{"compound": "zinc telluride (ZnTe)", "space_group": "No. 216", "method": "r2SCAN meta-GGA", "calculated maximum bandgap in the neighbourhood of the Fermi energy [eV]": 1.630, "calculated energy gap between occupied and unoccupied states [eV]": 1.630, "lab value": "band gap 2.28 eV (298 K)"}